Computed values

Ba₃CaF₈ in I4/mmm | r2SCAN meta-GGA | static dielectric constant: 8
CuTaF₆ in R3̄ | r2SCAN meta-GGA | energy above the ground-state hull: 55 meV atom⁻¹ | cohesion energy: 5.05 eV atom⁻¹ | theoretical density: 5.32 g/cm3 | formation energy per atom including spin-orbit coupling: -2.907 eV atom⁻¹
SrAg₂GeSeS₃ in P1 | r2SCAN meta-GGA (remark: signs depend on the cell's orientation) | lattice contribution to the linear electro-optic coefficient r43: 2.77 pm/V | lattice contribution to the linear electro-optic coefficient r11: -1.46 pm/V | lattice contribution to the linear electro-optic coefficient r53: 2.15 pm/V | lattice contribution to the linear electro-optic coefficient r22: -1.34 pm/V | lattice contribution to the linear electro-optic coefficient r21: 1.30 pm/V | lattice contribution to the linear electro-optic coefficient r62: 1.24 pm/V
CrPS4 in C2/m | r2SCAN+rVV10 | rms displacement u_rms of Cr along [100] at T = 298 K: 0.078 Å | b-axis RMS displacement of Cr at 298 K: 0.085 Å | root-mean-square displacement of chromium along the c axis at 298 K: 0.108 Å | rms displacement u_rms of P along [100] at T = 298 K: 0.077 Å | b-axis RMS displacement of P at 298 K: 0.092 Å | root-mean-square displacement of phosphorus along the c axis at 298 K: 0.105 Å
Cu₂HgSnS₄ in Pmn2₁ | r2SCAN meta-GGA | rms displacement u_rms of Cu along [100] at T = 298 K: 0.134 Å | b-axis RMS displacement of Cu at 298 K: 0.136 Å | root-mean-square displacement of copper along the c axis at 298 K: 0.130 Å | rms displacement u_rms of Hg along [100] at T = 298 K: 0.148 Å | b-axis RMS displacement of Hg at 298 K: 0.149 Å | root-mean-square displacement of mercury along the c axis at 298 K: 0.138 Å
alpha-TeO₂, at 300 kelvin | r2SCAN meta-GGA | a-axis phonon thermal conductivity κph: 3.1 W/m·K | lattice contribution to the b-axis thermal conductivity: 3.1 W/m·K | κL along c: 3.4 W/m·K [experimental value: thermal conductivity = 3 W/(m K) (paratellurite, in the basal plane), thermal conductivity = 3 W/(m K) (paratellurite, single crystal)]
CuHg₂BSe₄ in I4̄, holes | r2SCAN with spin–orbit coupling (remark: The undoped crystal's own electrons and holes change the coefficient by 10 μV/K or more up to 10¹⁹ per cm³ at 300 K, up to 10²⁰ at 600 K and up to 10²⁰ at 900 K, and the second set's often at heavier doping and lower temperature too. Those values, of which some even have their sign reversed, hang on the gap, and on giving electrons and holes the same relaxation time. r2SCAN usually makes a gap too narrow) | peak relaxation-time-normalized power factor at 300 K: 14 ×10¹⁰ W/(m K² s) | peak relaxation-time-normalized power factor at 600 K: 42 ×10¹⁰ W/(m K² s) | peak relaxation-time-normalized power factor at 900 K: 60 ×10¹⁰ W/(m K² s)
stannite-type Cu₂ZnGeSe₄ | r2SCAN meta-GGA | F_vib(50 K): 27 meV atom⁻¹ | F_vib(100 K): 23 meV atom⁻¹ | F_vib(200 K): 1 meV atom⁻¹ | F_vib(298 K): -32 meV atom⁻¹ | F_vib(600 K): -176 meV atom⁻¹ | F_vib(1000 K): -427 meV atom⁻¹